Q: What does r²SCAN give for a Ga atom (bonded to 4 O; 3.81 Å from the defect) at an O vacancy (charge 0; the missing O was bonded to 3 Ga; nearest metals Ga at 1.5 Å, Ga at 1.8 Å, Ga at 2.4 Å, Zn at 3.2 Å and Ga at 3.5 Å) in amorphous Ga-Zn oxide (Ga:Zn = 5:1) (remark: not checked against measurements; a learned potential made the glass; with the core hole its sign may differ)?
A: The Ga 1s XPS binding energy shift (initial-state approximation) referenced to the mean of all Ga sites in the defect-free film is -0.15 eV and the change in the atom's initial-state Ga 1s binding energy on introducing the defect is -0.18 eV.

Q: What does ωB97X-D3(BJ) give for the post-reaction complex of the ligand exchange InH<sub>2</sub>(CH<sub>3</sub>) + AlH<sub>3</sub> → InH<sub>3</sub> + AlH<sub>2</sub>(CH<sub>3</sub>) in the gas phase (singlet)?
A: The Al–C separation for the bond created by the reaction is 1.95 angstrom and the Mayer bond order (MBO) of the Al–C bond created during the reaction is 1.09.

Task: estimate the RPBE on rescaled r2SCAN geometries result for (100) cleavage through a layer of substitutional As on Cu sites in copper in Fm-3m (3.92 As per nm² or 1 per 4 primitive cells of the plane, neutral cell, cut between atomic planes 1.79 Å apart) (remark: the same calculation in r2SCAN missed its lab check).
Answer: E<sub>seg</sub> per As atom (bulk → relaxed cleavage surface, negative values weaken cohesion) -0.94 eV and relative change in relaxed cleavage energy compared with the pristine crystal -22.5 %

Q: What does r2SCAN+rVV10 give for a gain peak (mostly the antisymmetric C-H stretch of CH3 bonded to In) in the infrared difference spectrum (after less before, reacting groups only, field normal to the surface, 20 cm-1 line width) of the step Hf-O-H* + InMe3 → Hf-O-InMe2* + CH4 (earlier: HfCl4 binds at O-H and loses Cl as HCl, then H2O replaces the grafted group's Cl with OH, releasing HCl (three times)) on α-cristobalite SiO2(101) with 4.9 single silanols per nm² (1.6 nm² cell) (remark: such values missed their lab check in r2SCAN+rVV10; the product may have lower forms)?
A: The harmonic vibrational frequency is 3130 cm⁻¹.

Q: What does ωB97M-V/C-PCM//B3LYP-D4 with no outer waters and a literature proton hydration energy give for the acid ionization of [Ru(C<sub>2</sub>H<sub>7</sub>NO)<sub>2</sub>(H<sub>2</sub>O)<sub>2</sub>]³⁺ in water to H⁺ and the conjugate base [Ru(C<sub>2</sub>H<sub>6</sub>NO)(C<sub>2</sub>H<sub>7</sub>NO)(H<sub>2</sub>O)<sub>2</sub>]²⁺ (ligand, in any protonation state: ethanolamine) (remark: the same calculation in ωB97M-V/SMD missed its lab check)?
A: The pK_a at 25 °C is -11.1.

Q: What does harmonic transition-state theory on optB88-vdW//rev-vdW-DF2 give for the surface step Ni(CH<sub>2</sub>CHCH<sub>2</sub>)<sub>2</sub>* → Ni(CH<sub>2</sub>CHCH<sub>2</sub>)(CH<sub>2</sub>CCH<sub>2</sub>)* + H* on the Ni termination of δ-Ni<sub>2</sub>Si(100) (cell axes b < a < c) covered beforehand with 8.6 SiCl per nm² (1.05 nm² cell) (remark: the same calculation in rev-vdW-DF2 missed its lab check on clean surfaces' barriers; the surface itself rearranges; the layer rearranges into a lower form than its reference; an adsorbed state may be short-lived; the layer has a lower arrangement that the search missed; the layer rearranges into a higher form than its reference, and a lower one may exist; the barrier may be too low, as DFT didn't follow the whole path)?
A: The log10 of the backward rate constant in site⁻¹ s⁻¹ at 300 °C and unit coverages is -17.5.

Task: estimate the BEEF-vdW on rescaled rev-vdW-DF2 geometries result for the vicinal Rh(211) surface covered by a layer of atomic F (5.6 F atoms/nm²) (remark: the same calculation in rev-vdW-DF2 missed its lab check on pure metals).
Answer: integral adsorption energy per F atom relative to gaseous HF − ½ H<sub>2</sub>, negative if exothermic -0.15 eV

Q: What does TASK give for N_O point defect close to the interface of amorphous HfO<sub>2</sub> on amorphous InGa<sub>3</sub>Zn<sub>2</sub>O<sub>8</sub> (1.1 Å into the amorphous HfO2 from interface 1, at a site bonded to 3 Hf) (remark: one site in one model; a metastable level in HSE06; the same calculation in HSE06 missed its lab check)?
A: The 0/-1 trap level above the valence band edge of amorphous InGa<sub>3</sub>Zn<sub>2</sub>O<sub>8</sub> is 1.19 eV.

Task: estimate the HSE06 result for the O<sub>C</sub>–Sn<sub>C</sub> center in diamond (carbon) (charge +1, spin 1/2, about Cs symmetry, nucleus: C with 4 C at 1.49 to 1.55 Å, 1.49 Å from the atom with the most spin, mean of 2 alike).
Answer: ¹³C hyperfine tensor eigenvalue with the smallest absolute value -20.3 MHz, ¹³C hyperfine tensor eigenvalue with the second-largest absolute value -25.2 MHz, largest-magnitude principal value of the ¹³C hyperfine tensor -26.9 MHz and core-polarization contribution to the ¹³C isotropic hyperfine coupling constant 1.70 MHz

Q: What does rev-vdW-DF2 give for adsorbed SiCl<sub>4</sub> on tetragonal MoSi<sub>2</sub>(112) (Si termination, 14.5 F/nm² preadsorbed) (1.24 nm² cell) (remark: the surface itself rearranges; the layer has a lower arrangement that the search missed; may include a further rebuilding of the surface)?
A: The longest Cl–Si bond in the adsorbed species is 2.06 angstrom.

Task: estimate the harmonic transition-state theory on RPBE//rev-vdW-DF2 result for SiH<sub>2</sub>I<sub>2</sub>(ads) → SiH<sub>2</sub>I(ads) + I(ads) on Me-amd-precovered (3.2 nm⁻²) Co/Si-terminated CoSi(100) (1.56 nm² cell, Me-amd: N,N'-dimethylacetamidinate) (remark: the layer has a lower arrangement that the search missed; the saddle has no imaginary mode on a rigid slab; any barrier to entering the layer is left out; the saddle is mainly another motion than the bond's breaking).
Answer: log₁₀ of the reaction probability per gas-surface collision at 300 °C, without blocking by the layer -21.2

Task: estimate the RPBE + harmonic transition-state theory on rescaled rev-vdW-DF2 geometries and vibrations result for inward migration of oxygen at the Co/Si-terminated (110) surface of CoSi<sub>2</sub> (1.2 O atoms/nm², from its most stable site on the surface to that up to 2.15 Å deep) (remark: not checked against measurements; a lower route may have been missed).
Answer: lg(k/s⁻¹) at 200 °C -24.2, lg(k/s⁻¹) at 300 °C -17.7 and lg(k/s⁻¹) at 400 °C -13.2